crystal & space group & system & theory & band gap used in the calculation (HSE06 with spin-orbit coupling) [eV] \\
\hline
SrTe2 & I4/mcm & - & r2SCAN's bands fitted to HSE06's (with spin-orbit coupling) & 0.84 \\
tetragonal lead orthostannate (Pb$_2$SnO$_4$) & #135 & - & r2SCAN's bands fitted to HSE06's (with spin-orbit coupling) & 3.09 \\
monoclinic Sn$_2$SiS$_6$ & #15 & - & r2SCAN's bands fitted to HSE06's (with spin-orbit coupling) & 2.74 \\
tetragonal ordered Mg$_{0.25}$Zn$_{0.75}$Te & #121 & temperature: 300, bands: hse06, carriers: electrons, doping: 18 & r2SCAN's bands fitted to HSE06's (with spin-orbit coupling) & 2.11 \\
triclinic Cu$_2$WO$_4$ & #2 & - & r2SCAN's bands fitted to HSE06's (with spin-orbit coupling) & 2.58 \\
tetragonal tristrontium diphosphide (Sr$_3$P$_2$) & #122 & - & r2SCAN's bands fitted to HSE06's (with spin-orbit coupling) & 0.65 \\
RbK2Au3P2 & R-3m & - & r2SCAN's bands fitted to HSE06's (with spin-orbit coupling) & 1.42 \\
CuAu-ordered Ga$_{0.5}$Al$_{0.5}$As & - & - & r2SCAN's bands fitted to HSE06's (with spin-orbit coupling) & 1.77 \\
LaCdAsO & P4/nmm & temperature: 300, bands: hse06, carriers: holes, doping: 19 & r2SCAN's bands fitted to HSE06's (with spin-orbit coupling) & 1.75 \\
tetragonal ordered Mg$_{0.5}$Zn$_{0.5}$Se & #115 & - & r2SCAN's bands fitted to HSE06's (with spin-orbit coupling) & 2.80 \\
TlLaF4 & P4/mmm & - & r2SCAN's bands fitted to HSE06's (with spin-orbit coupling) & 4.94 \\
tetragonal Ga$_2$GeSe & #122 & - & r2SCAN's bands fitted to HSE06's (with spin-orbit coupling) & 1.22 \\
orthorhombic tetraindium triselenide (In$_4$Se$_3$) & #58 & - & r2SCAN's bands fitted to HSE06's (with spin-orbit coupling) & 0.59 \\
AgZnGaTe3 & Cm & - & r2SCAN's bands fitted to HSE06's (with spin-orbit coupling) & 0.83 \\
orthorhombic Cd$_2$ZnSe$_2$S & #36 & - & r2SCAN's bands fitted to HSE06's (with spin-orbit coupling) & 1.94 \\
monoclinic Ag$_2$MgSiSe$_3$S & #8 & - & r2SCAN's bands fitted to HSE06's (with spin-orbit coupling) & 1.90 \\
monoclinic Bi$_3$ScS$_6$ & #11 & temperature: 600, bands: hse06, carriers: holes, doping: 19 & r2SCAN's bands fitted to HSE06's (with spin-orbit coupling) & 1.17 \\
monoclinic Sr$_3$Ga$_2$As$_4$ & #15 & - & r2SCAN's bands fitted to HSE06's (with spin-orbit coupling) & 1.31 \\
cubic spinel zinc indate & - & - & r2SCAN's bands fitted to HSE06's (with spin-orbit coupling) & 2.95 \\
monoclinic Cu$_2$Al$_2$Te$_3$Se & #5 & - & r2SCAN's bands fitted to HSE06's (with spin-orbit coupling) & 1.89 \\
orthorhombic MgGeN2 & Pna21 & - & r2SCAN's bands fitted to HSE06's (with spin-orbit coupling) & 4.18 \\
rhombohedral CdInSbTe & #160 & - & r2SCAN's bands fitted to HSE06's (with spin-orbit coupling) & 0.73 \\
CaBi4O9 & P2/c & - & r2SCAN's bands fitted to HSE06's (with spin-orbit coupling) & 2.13 \\
cubic SrLa$_2$O$_4$ & #227 & - & r2SCAN's bands fitted to HSE06's (with spin-orbit coupling) & 5.11 \\
orthorhombic K$_2$PdSe$_2$ & #71 & - & r2SCAN's bands fitted to HSE06's (with spin-orbit coupling) & 1.62 \\
K2Mg3SiP4 & C222 & - & r2SCAN's bands fitted to HSE06's (with spin-orbit coupling) & 1.97 \\
tetragonal Cu$_2$MgBr$_4$ & #121 & - & r2SCAN's bands fitted to HSE06's (with spin-orbit coupling) & 3.10 \\
orthorhombic Mg$_3$Te$_2$Se & #36 & temperature: 600, bands: hse06, carriers: holes, doping: 19 & r2SCAN's bands fitted to HSE06's (with spin-orbit coupling) & 3.13 \\
rhombohedral Bi$_3$InTe$_6$ & #160 & - & r2SCAN's bands fitted to HSE06's (with spin-orbit coupling) & 0.05 \\
monoclinic Rb$_2$SiS$_3$ & #12 & - & r2SCAN's bands fitted to HSE06's (with spin-orbit coupling) & 3.92 \\
RbAgHfTe3 & P21/m & - & r2SCAN's bands fitted to HSE06's (with spin-orbit coupling) & 0.59 \\
Cu2AlBSe4 & I-4 & - & r2SCAN's bands fitted to HSE06's (with spin-orbit coupling) & 2.59 \\